r2SCAN gives CdCoNiPb [F-43m] a density of 11.12 g/cm3, a mean distance to the closest neighbouring atom of 2.768 angstrom, a unit-cell parameter a of 6.392 angstrom and an average of the 8 shortest interatomic distances from the Co site of 2.768 angstrom.
r2SCAN gives MgAu3B [Amm2] a density of 12.55 g/cm3, a mean distance to the closest neighbouring atom of 2.286 angstrom, a unit-cell parameter a of 3.536 angstrom, a length of lattice vector b of 5.577 angstrom, a c lattice constant of 8.400 angstrom and a mean radius of the first coordination shell around the gold site of 2.235 angstrom.
rVV10 predicts that Sn3SSe2Te3 [P3m1] has a density of 5.978 g/cm3, a mean distance to the closest neighbouring atom of 2.901 angstrom, a unit-cell parameter a of 4.151 angstrom and an average of the 6 shortest interatomic distances from the Sn site of 2.934 angstrom.
r2SCAN gives SrLaPd6Au4 [Immm] a density of 11.69 g/cm3, a mean distance to the closest neighbouring atom of 2.811 angstrom, a unit-cell parameter a of 5.511 angstrom, a length of lattice vector b of 8.929 angstrom, a c lattice constant of 9.544 angstrom and a Sr–neighbour distance averaged over the 18 closest atoms of 3.426 angstrom.
PBEsol predicts that Pt8Pd3Au [C2/m] has a density of 19.11 g/cm3, a mean distance to the closest neighbouring atom of 2.749 angstrom, a unit-cell parameter a of 7.822 angstrom, a length of lattice vector b of 7.792 angstrom, a c lattice constant of 6.237 angstrom and a cell angle beta (conventional cell) of 108.3 °.
r2SCAN gives PdAuZn10 [C2/m] a density of 9.321 g/cm3, a mean distance to the closest neighbouring atom of 2.649 angstrom, a unit-cell parameter a of 7.775 angstrom, a length of lattice vector b of 7.343 angstrom, a c lattice constant of 6.279 angstrom and a cell angle beta (conventional cell) of 107.9 °.
r2SCAN predicts that ordered ZnSe0.5S0.5 [P-4m2] (m/n superlattice, m = 3, n = 3) has a density of 4.756 g/cm3, a mean distance to the closest neighbouring atom of 2.387 angstrom, a unit-cell parameter a of 3.911 angstrom, a c lattice constant of 16.56 angstrom, a S–neighbour distance averaged over the 4 closest atoms of 2.351 angstrom and a Se–neighbour distance averaged over the 4 closest atoms of 2.437 angstrom.
r2SCAN gives LiZrIrSi [F-43m] a density of 8.948 g/cm3, a mean distance to the closest neighbouring atom of 2.677 angstrom, a unit-cell parameter a of 6.183 angstrom and an average of the 8 shortest interatomic distances from the Si site of 2.677 angstrom.
r2SCAN predicts that Ti4NiAl [I422] has a density of 4.838 g/cm3, a mean distance to the closest neighbouring atom of 2.583 angstrom, a unit-cell parameter a of 6.290 angstrom, a c lattice constant of 4.810 angstrom and an average of the 15 shortest interatomic distances from the Ti site of 3.009 angstrom.
In experiments on GeO2 (tetragonal, P42/mnm), the density is 6.239 g/cm³ (298 K). HSE06 gives GeO2 [P21/c] a density of 3.632 g/cm3, a mean distance to the closest neighbouring atom of 1.737 angstrom, a unit-cell parameter a of 8.901 angstrom, a length of lattice vector b of 5.116 angstrom, a cell angle beta (conventional cell) of 125.6 ° and an average of the 4 shortest interatomic distances from the Ge site of 1.740 angstrom.
PBEsol predicts that Nb3Se2 [R-3m] has a density of 8.006 g/cm3, a mean distance to the closest neighbouring atom of 2.661 angstrom, a unit-cell parameter a of 3.299 angstrom, a c lattice constant of 28.83 angstrom and an average of the 6 shortest interatomic distances from the Nb site of 2.702 angstrom.
r2SCAN gives HfAgCu [P4/nmm] a density of 11.62 g/cm3, a mean distance to the closest neighbouring atom of 2.696 angstrom, a unit-cell parameter a of 3.389 angstrom, a c lattice constant of 8.705 angstrom and an average of the 10 shortest interatomic distances from the Ag site of 2.880 angstrom.
Experiment gives MnTiF6 (VF3 type, R-3c) a density of 3.09 g/cm³ (powder, X-ray density). PBEsol predicts that MnTiF6 [P-1] has a density of 3.095 g/cm3, a mean distance to the closest neighbouring atom of 1.900 angstrom, a unit-cell parameter a of 5.425 angstrom, a length of lattice vector b of 5.426 angstrom, a c lattice constant of 5.531 angstrom and an average of the 6 shortest interatomic distances from the Ti site of 1.876 angstrom.
r2SCAN gives Ir4Pd2InGa5 [I4/mmm] a density of 13.66 g/cm3, a mean distance to the closest neighbouring atom of 2.632 angstrom, a unit-cell parameter a of 4.161 angstrom, a c lattice constant of 20.28 angstrom, a Ga–neighbour distance averaged over the 12 closest atoms of 2.757 angstrom and an In–neighbour distance averaged over the 12 closest atoms of 2.828 angstrom.
PBEsol gives AgInGeTeS3 [P1] a density of 4.724 g/cm3, a mean distance to the closest neighbouring atom of 2.361 angstrom, a unit-cell parameter a of 5.834 angstrom, a length of lattice vector b of 6.010 angstrom, a c lattice constant of 6.440 angstrom and a S–neighbour distance averaged over the 3 closest atoms of 2.417 angstrom.
r2SCAN predicts that YGa2AlN4 [Pmm2] has a density of 5.159 g/cm3, a mean distance to the closest neighbouring atom of 1.959 angstrom, a unit-cell parameter a of 3.293 angstrom, a length of lattice vector b of 6.864 angstrom, a c lattice constant of 4.434 angstrom and an average of the 4 shortest interatomic distances from the Y site of 2.224 angstrom.
HSE06 predicts that CsRbK2ZnSb2 [R3m] has a density of 2.994 g/cm3, a mean distance to the closest neighbouring atom of 3.211 angstrom, a unit-cell parameter a of 6.166 angstrom, a c lattice constant of 30.59 angstrom and a mean radius of the first coordination shell around the antimony site of 2.491 angstrom.
r2SCAN predicts that GaIn3As3Sb [Cm] has a density of 5.532 g/cm3, a mean distance to the closest neighbouring atom of 2.576 angstrom, a unit-cell parameter a of 14.30 angstrom, a length of lattice vector b of 4.325 angstrom, a c lattice constant of 7.493 angstrom and a cell angle beta (conventional cell) of 99.81 °.
r2SCAN predicts that ordered HgS0.5Se0.25Te0.25 [R3m] has a density of 7.642 g/cm3, a mean distance to the closest neighbouring atom of 2.623 angstrom, a unit-cell parameter a of 4.347 angstrom, a c lattice constant of 42.75 angstrom and an average of the 4 shortest interatomic distances from the Hg site of 2.669 angstrom.
r2SCAN gives SnFBr [P4/nmm] a density of 5.482 g/cm3, a mean distance to the closest neighbouring atom of 2.709 angstrom, a unit-cell parameter a of 4.059 angstrom, a c lattice constant of 7.999 angstrom and an average of the 4 shortest interatomic distances from the Sn site of 2.498 angstrom.
r2SCAN+rVV10 predicts that Hf3Pt2SSe9 [P3m1] has a density of 7.826 g/cm3, a mean distance to the closest neighbouring atom of 2.588 angstrom, a unit-cell parameter a of 3.718 angstrom, a c lattice constant of 29.57 angstrom and an average of the 6 shortest interatomic distances from the Pt site of 2.512 angstrom.
HSE06 gives ordered Mg0.25Cd0.5Zn0.25O [R3m] a density of 5.605 g/cm3, a mean distance to the closest neighbouring atom of 2.041 angstrom, a unit-cell parameter a of 3.384 angstrom, a c lattice constant of 33.92 angstrom and an average of the 4 shortest interatomic distances from the O site of 2.093 angstrom.
r2SCAN gives BaMgAsBr [P4/nmm] a density of 4.452 g/cm3, a mean distance to the closest neighbouring atom of 2.965 angstrom, a unit-cell parameter a of 4.769 angstrom, a c lattice constant of 10.38 angstrom and an average of the 4 shortest interatomic distances from the Br site of 3.190 angstrom.
HSE06 predicts that Cd2GeTe4 [I-4] has a density of 5.676 g/cm3, a mean distance to the closest neighbouring atom of 2.676 angstrom, a unit-cell parameter a of 6.188 angstrom, a c lattice constant of 12.34 angstrom and an average of the 4 shortest interatomic distances from the Cd site of 2.857 angstrom.